mBEEF predicts that Zr3RuLiZn [I4/mmm] has an E_form of -0.28 eV atom⁻¹.
PET-OMAD-S (machine-learned potential) gives Ga3 In1 Mg4 Zn8 [P-1] an E_form of -0.01 eV atom⁻¹.
HSE06 hybrid DFT gives As1 In2 P1 [P-6m2] (remark: doubtful: it includes the strain energy of another functional's geometry) an E_form of 0.00 eV atom⁻¹.
HSE06 hybrid DFT predicts that Cr3Si-type Ti3Pt has an E_form of -0.70 eV atom⁻¹.
r2SCAN meta-GGA predicts that Nb4BC7 [P-6m2] has an E_form of 0.49 eV atom⁻¹.
DFT (PBEsol) predicts that O8 P2 Zn3 [P-1] has an E_form of -1.99 eV atom⁻¹. When O8 P2 Zn3 (phase not stated) is measured, the formation enthalpy is -2892 kJ/mol, or -2.306 eV/atom (298 K).
HSE06 hybrid DFT predicts that Mg1 Pb1 S2 [R-3m] has an E_form of -1.01 eV atom⁻¹.
DFT (PBEsol) predicts that Mn4Al3GaGe4 [I4mm] has an E_form of -0.21 eV atom⁻¹.
MACE-MPA-0 (machine-learned potential) predicts that La1 Pd4 Sn2 [P42/mnm] has an E_form of -0.67 eV atom⁻¹.
r2SCAN+SOC predicts that Mo2 Ti3 Zn1 [P4/mmm] (remark: doubtful: it includes the strain energy of another functional's geometry) has an E_form of -0.14 eV atom⁻¹.
r2SCAN meta-GGA predicts that I3 K2 Rb1 [Immm] has an E_form of -1.83 eV atom⁻¹.
BEEF-vdW predicts that a sheet of Hf3Ti2S10 [C2/m] (1 layer) (remark: doubtful: it includes the strain energy of another functional's geometry) has an E_form of -1.46 eV atom⁻¹.
r2SCAN meta-GGA predicts that Ba2 O7 Sb2 [Cmcm] has an E_form of -2.21 eV atom⁻¹.
rVV10 predicts that Se10 Sn2 Ti1 Zr2 [C2/m] has an E_form of -0.83 eV atom⁻¹.
HSE06 hybrid DFT predicts that Nb1 O10 V3 [P1] (remark: doubtful: it relaxed to a cell whose proportions differ from the given one's by over 8%) has an E_form of -2.46 eV atom⁻¹.
SCAN gives LiSr4Ta2NbO12 [I4/mmm] (remark: doubtful: it includes the strain energy of another functional's geometry) an E_form of -3.17 eV atom⁻¹.
DFT (PBEsol) gives Al2 In1 N4 Sc1 [C2/m] an E_form of -1.04 eV atom⁻¹.
DFT (PBEsol) gives C2 Ga2 Ti1 Zr5 [Amm2] an E_form of -0.72 eV atom⁻¹.
DFT (PBEsol) gives Cu1 F3 Rb1 [I4/mcm] an E_form of -2.07 eV atom⁻¹.
PET-OMat-S (machine-learned potential) gives Mg5 Zn1 [P-6m2] an E_form of 0.00 eV atom⁻¹.
DFT-LDA predicts that In1 N3 O6 Tl2 [C2] (remark: doubtful: it includes the strain energy of another functional's geometry) has an E_form of -0.60 eV atom⁻¹.
rev-vdW-DF2 gives Al2 Ba1 In6 [P4/mmm] (remark: doubtful: it includes the strain energy of another functional's geometry) an E_form of -0.11 eV atom⁻¹.
HSE06 hybrid DFT gives Al1 As1 B3 N1 P2 [Pm] an E_form of -0.38 eV atom⁻¹.
GAM gives Ca8 Mg1 Zn5 [Amm2] (remark: doubtful: it includes the strain energy of another functional's geometry) an E_form of 0.01 eV atom⁻¹.
r2SCAN meta-GGA predicts that Ag1 As1 Li2 S4 [I-42m] has an E_form of -0.70 eV atom⁻¹.
rev-vdW-DF2 gives Br12 Ge1 Hf2 Sn1 [C2/m] an E_form of -1.37 eV atom⁻¹.
DFT (PBEsol) gives Cr1 Mn1 Ti2 Zr2 [Cmcm] an E_form of -0.07 eV atom⁻¹.
r2SCAN meta-GGA predicts that As2 O1 Ti6 [C2/m] has an E_form of -1.26 eV atom⁻¹.
r2SCAN+rVV10 predicts that Cu1 Mg1 Ni1 Sc1 [F-43m] has an E_form of -0.24 eV atom⁻¹.
HSE06 hybrid DFT gives Ga1 K1 Po2 [I4/mcm] an E_form of -0.65 eV atom⁻¹.
r2SCAN meta-GGA gives Ni4 Rh1 [I4/m] an E_form of 0.00 eV atom⁻¹.
PET-OMAD-S (machine-learned potential) predicts that a nanosheet of Mo2 Nb1 S5 Se1 [Cm] (1 monolayer) (remark: doubtful: it includes the strain energy of another functional's geometry) has an E_form of -0.98 eV atom⁻¹.